First-principles data

compound & space group & system & functional & remark & result \\
\hline
rutile TiO2 with 2 Zr for Ti in 8 formula units & - & one quasi-random cell, stress-free, space group P1, the ideal rutile cell's axes a ≤ b & PBEsol on r2SCAN+rVV10 geometries & not checked against measurements & mean Born effective charge of O along a -2.94 e; mean Born effective charge of O along b -2.95 e; mean Born effective charge of O along c -3.59 e \\
amorphous InGaZnO4 (a-InGaZnO4) & - & In atom (neighbours O at 2.10, 2.11, 2.15, 2.20 and 2.27 Å; nearest metal Zn at 3.03 Å; 4.53 Å from the defect) at an O vacancy (charge +1; the missing O was bonded to 2 Ga and 1 Zn; nearest metals Ga at 1.7 Å, Zn at 1.9 Å, In at 2.8 Å, Ga at 2.8 Å and In at 3.4 Å) & r²SCAN & a learned potential made the glass; this form is never the stable one in HSE06 & net s spin on the atom (in its PAW sphere) 0.004 electrons; net p spin on the atom (in its PAW sphere) 0.002 electrons; net d spin on the atom (in its PAW sphere) 0.001 electrons \\
4H-silicon carbide & - & complex of the H interstitial and C-site N, 4H polytype, charge 0, Cs symmetry, local vibrational mode: the highest of 4 & PBEsol at r2SCAN's lattice & - & harmonic wavenumber 1676 cm-1 \\
tetragonal lead titanium oxide & No. 99 & Cr interstitial & r2SCAN with HSE06 band edges & a lower state may be missing; a further charge may be stable; a charge may not be stable & highest stable charge 5 e \\
aqueous Ge–O cleavage reaction between Cl⁻ and Ge(OH)3-OSiH3 (a molecular model of the oxide of SiGe) & - & 3 further explicit waters, etchant at 1 mol/L, associative path & ωB97M-V/C-PCM//B3LYP-D4 & this method missed its lab check & Gibbs energy of the reactant complex relative to the separated reactants (25 °C) 5.9 kJ/mol; Gibbs energy of the first transition state relative to the separated reactants (Ge-Cl forms, 25 °C) 28.9 kJ/mol; Gibbs energy of the intermediate relative to the separated reactants (adduct, 25 °C) 28.5 kJ/mol; Gibbs energy of the second transition state relative to the separated reactants (Ge-O breaks, 25 °C) 85.2 kJ/mol; Gibbs energy of the product complex relative to the separated reactants (25 °C) 36.0 kJ/mol \\
clean (001) face of TiSi2 in the C54 structure & - & C atom (bonded to 3 H and C, and to Ti of the surface) of intact adsorbed AlEt3, coverage 0.64 per nm² & RPBE ΔSCF on r2SCAN+rVV10 geometries & its lab check passed, but had no case like this; the thin slab distorts; the surface is metastable, as it has a lower form & core-level C 1s binding energy (from the Fermi level, calibrated to one measured line) 284.89 eV \\
short-circuited Pt(001)/PbTiO3(001)/Pt(001) capacitor with a tetragonal P4mm film & - & 17 cation planes thick, ending in PbO, fcc Pt strained to fit the film, single domain, with Ba in place of all the outermost cations at its top interface, polarized toward the top interface & r2SCAN+rVV10 & not checked against measurements; carriers spilled into the film in r2SCAN+rVV10, so barriers and fields reflect a pinned band edge, not the interface & shift of the top interface's electron barrier from the stoichiometric interface's -0.98 eV \\
non-crystalline Al2O3 & - & reaction Al-O + HBr → Al-Br + H-O of one molecule with one Al-O bond, at one 1.77 Å bond picked for a low transition state, with the attacked Al bonded to 4 O, and the leaving O to 3 Al at angles of 91° and 138° to the bond, before the molecule comes & r2SCAN+rVV10 & a learned potential made the glass & Bader charge of the attacked Al 2.49 e; Bader charge of the leaving O -1.66 e \\
an isolated pair of neutral Ru and Bi atoms & - & lowest electronic state found, head-on collision, by centre-of-mass energy & scalar-relativistic LDA & not checked against measurements; lacks spin-orbit coupling, which matters here & distance of closest approach (at 1 eV) 1.914 Å; distance of closest approach (at 3 eV) 1.855 Å; distance of closest approach (at 10 eV) 1.717 Å; distance of closest approach (at 30 eV) 1.522 Å; distance of closest approach (at 100 eV) 1.260 Å \\
H2* + O* → OH* + H* on Mo(111) & - & - & rev-vdW-DF2 & this method missed its lab check & activation barrier from the separately adsorbed reactants 0.48 eV \\
amorphous In-Zn-O with In:Zn = 1:3 & - & In atom (bonded to 5 O at 2.10 to 2.26 Å), defect-free, quenched sample 1 & LAK on r2SCAN geometries & such values missed their lab check, which had only other elements; a learned potential made the glass & quadrupole coupling C_Q of ¹¹⁵In 244 MHz \\
gaseous SiMeBr⁺ & - & doublet, cation of: bromo(methyl)silicon & ωB97X-D3(BJ) & - & Hirshfeld charge on the Si atom 0.65 e; Hirshfeld charge on the methyl ligand 0.17 e; Hirshfeld charge on the Br atom 0.18 e; Hirshfeld spin population on the Si atom 0.67; Hirshfeld spin population on the methyl ligand 0.18; Hirshfeld spin population on the Br atom 0.15 \\
zinc-blende Ge0.5Si0.5 & - & Ge-site Au, ordered model, charge -1, no free-carrier scattering & HSE06 (partly with r2SCAN force constants) + T-matrix and Boltzmann transport & the same calculation in r2SCAN missed its lab check on dopants that give free carriers; rough, as it's largely extrapolated to long waves; rough, as its electronic state depends on the k-points; the real, disordered material conducts heat much less well; the force constants are rough & lattice thermal conductivity at 300 K (1e21 defects/cm³) 8.42 W/(m K) \\
bond scission of adsorbed CH3CH(CH3)OH that gives CH3C(CH3)OH* and H* on nickel (111) & - & - & harmonic transition-state theory on RPBE//rev-vdW-DF2 & - & log10 of the forward rate constant in s⁻¹ (200 °C) 2.9; log10 of the forward rate constant in s⁻¹ (300 °C) 4.7; log10 of the forward rate constant in s⁻¹ (400 °C) 6.0; log10 of the backward rate constant in s⁻¹ (300 °C, per site at unit coverages) 9.7; log10 of the reaction probability per collision from the gas (300 °C) -13.1 \\
bond scission of adsorbed C2H6 that gives C2H5* and H* on ruthenium (10-15) & - & - & harmonic transition-state theory on r2SCAN+rVV10//rev-vdW-DF2 & the same calculation in rev-vdW-DF2 missed its lab check on barriers & log10 of the forward rate constant in s⁻¹ (200 °C) 9.5; log10 of the forward rate constant in s⁻¹ (300 °C) 10.0; log10 of the forward rate constant in s⁻¹ (400 °C) 10.3; log10 of the backward rate constant in s⁻¹ (300 °C, per site at unit coverages) 5.5; log10 of the reaction probability per collision from the gas (300 °C) 0.0 \\
interstitial H in amorphous In-Ga-Zn oxide (In:Ga:Zn = 2:1:2) & - & 161-atom sample no. 2, Fermi level at the conduction band minimum, against ½H2 & r²SCAN & a learned potential made the glass; the activation energy is too high, to judge by measurements & lowest formation energy plus long-range migration barrier (charge +1) 0.01 eV \\
P42/nmc tetragonal Hf0.5Zr0.5O2 containing 6.25% titanium on the metal sites & - & clamped to the polar phase's (111) plane at +3% biaxial strain, in its own lowest orientation, one quasi-random Hf15Zr15Ti2O64 cell & LDA & not checked against measurements; the tetragonal cell is distorted, and is tetragonal only on average & calculated band gap (counting any defect levels) 3.24 eV \\
non-crystalline In–Ga–Zn oxide with [In]:[Ga]:[Zn] = 1:3:2 & - & O atom (bonded to 2 In and 1 Ga; 2.66 Å from the defect) at an O vacancy holding two H (charge +2; as one H on metal and a hydroxyl; the missing O was bonded to 2 Ga and 1 Zn; nearest metals Ga at 1.7 Å, Zn at 1.9 Å, Ga at 2.5 Å, Ga at 3.1 Å and In at 3.5 Å) & LAK on r2SCAN geometries & such values missed their lab check; a learned potential made the glass & quadrupole coupling C_Q of ¹⁷O 4.32 MHz \\
first intermediate in the cleavage of the Al–O bond of the Al2O3 cluster model AlF2(H2O)-OAl(OH)2(H2O) by HF2⁻ in water & - & 3 further explicit waters, etchant at 1 mol/L, a path on which the metal first binds the new group; at this point: with the bond whole and a new group other than water on the metal & ωB97M-V/SMD//B3LYP-D4 & - & Al-O Wiberg bond order (bond to the leaving group) 0.34; intrinsic atomic orbital charge on the central Al 1.51 e; intrinsic atomic orbital charge on the leaving O -0.89 e \\
gas-phase reaction Hf(MeCp)2Me(OMe) + H2O → Hf(MeCp)2Me(OH) + MeOH & - & - & ωB97M(2)//PBE0-D3(BJ) & not checked against measurements; the barrier from the reactants' complex may be much higher & activation enthalpy at 298 K (one step, from separated reactants) 20.1 kJ/mol \\
tetragonal barium titanium oxide & No. 99 & Cl interstitial, with the pure elements as reservoirs & HSE06 & the perfect host is probably unstable at 0 K; a lower state may be missing; the guest may have taken a host atom's site; not checked against measurements & formation energy with Fermi level in mid gap 3.53 eV; most stable charge with Fermi level in mid gap 1 e; formation energy with Fermi level at valence band top (charge +1) 1.84 eV; formation energy with Fermi level at valence band top (charge -1) 6.63 eV \\
amorphous In2O3 & - & O atom (bonded to 4 In at 2.14 to 2.25 Å), defect-free, quenched sample 4 & r²SCAN & such values missed their lab check; a learned potential made the glass & quadrupole coupling C_Q of ¹⁷O 2.60 MHz; field-gradient asymmetry η 0.41 \\
the gas-phase dissociative ionization e⁻ + InMe2(NH2) → InMe(NH2) + CH3⁺ + 2 e⁻ & - & - & B2GP-PLYP-D3(BJ)//ωB97X-D3(BJ) & not checked against measurements & thermochemical threshold energy at 0 K 12.44 eV \\
the gas-phase reaction SiCl3(CH2CH2CH3) + Si(O)(OSiH3)2 → SiCl(OSiH3)2(OSiCl2(CH2CH2CH3)) & - & second reactant: a molecular model of a silanone, which is an Si=O; surface modeled: silica & ωB97X-D3(BJ) & - & reaction entropy at 298 K and 1 bar -192.6 J/(mol K); zero-point contribution to the reaction enthalpy 8.0 kJ/mol \\
lone copper adatom at a B step on Cu(111) whose edge has ruthenium in every second site & - & - & transition-state theory on RPBE with PBEsol's prefactor & the same calculation in r2SCAN+rVV10 missed its lab check on barriers; the added element's arrangement is assumed; the prefactor is assumed, and may be tenfold off; only a scale, as the barrier is under 3 kT & rate per path of descending the step by exchange (100 °C) 9.4e+10 s⁻¹; rate per path of descending the step by exchange (250 °C) 2.2e+11 s⁻¹; rate per path of descending the step by exchange (400 °C) 3.6e+11 s⁻¹ \\
non-crystalline In–Ga–Zn oxide with [In]:[Ga]:[Zn] = 2:2:1 & - & Ga atom (bonded to 4 O; 3.74 Å from the defect) at interstitial H (charge -1; as a hydroxyl; nearest metals In at 2.5 Å, Zn at 2.5 Å, In at 2.9 Å, Zn at 3.0 Å and In at 3.2 Å) & HSE06 on r2SCAN geometries & such values missed their lab check; a learned potential made the glass; metals trap two of the electrons, and in HSE06 such forms are almost never as stable as charge +1; includes a lasting rearrangement of the glass; the sign means little, as η is near 1 & quadrupole coupling C_Q of ⁷¹Ga 17.8 MHz \\
amorphous Si3N4 surface with 4.3 F atoms and 4.3 NH groups per nm² & - & reaction F* + MoCl5 → Cl* + MoFCl4, 1.16 nm² cell & rev-vdW-DF2//r2SCAN+rVV10 & r2SCAN+rVV10 missed its lab check on barriers; a lower path may exist; its edge-sharing tetrahedra may be unusually reactive; one patch of a glass that a learned potential made; the slab has a lower form & activation barrier (from the adsorbed state) 1.39 eV; transition-state energy (relative to the separated reactants) 0.57 eV \\
gaseous Nb(O)Me & - & name: methyloxoniobium & binary-encounter-Bethe (BEB) theory on Hartree-Fock orbitals with an ωB97M-V threshold & not checked against measurements; Hartree-Fock's electronic state may differ from DFT's & peak total electron-impact ionization cross section 9.51 Å²; electron energy at the peak of the ionization cross section 73 eV \\
rock salt AlN with compensating vacancies on 2.08% of the cation sites and compensating vacancies on 2.08% of the N sites & - & stress-free, Al47N47 cell & PBEsol & the same calculation in r2SCAN+rVV10 missed its lab check & energy relative to the wurtzite phase 156.7 meV per formula unit \\
Sr-doped m-ZrO2 (P21/c), 6.25 cat% Sr, with 3.12% compensating O vacancies & - & clamped to the polar phase's (111) plane at +2% biaxial strain, in its own lowest orientation, one quasi-random Zr30Sr2O62 cell & r2SCAN+rVV10 & not checked against measurements & mean static permittivity (at fixed strain) 21.1; static permittivity normal to the film (at fixed strain, with its long axis at about 55° to the film's normal, its twofold axis at about 55° to the film's normal and the normal within its obtuse angle) 21.5; mean optical permittivity 4.88; lowest principal static permittivity (at fixed strain) 18.3; middle principal static permittivity (at fixed strain) 21.8; highest principal static permittivity (at fixed strain) 23.2 \\
gas-phase reaction CH3CH(OH)CH2NCH2 → CH3CHCHNCH2 + H2O & - & - & ωB97M-V//PBE0-D3(BJ) & this method missed its lab check on main-group barriers & activation enthalpy at 298 K (one step) 258.1 kJ/mol \\
tetragonal vanadium trialuminide & No. 139 & off-center Cl on the Al site, the 4d Al site, D022 structure & RPBE + defect scattering theory & not checked against measurements; only the initial slope, as a whole at.% may add far less; it's magnetic in only some functionals & residual resistivity in the dilute limit (averaged over directions) 307 μΩ cm per at.% \\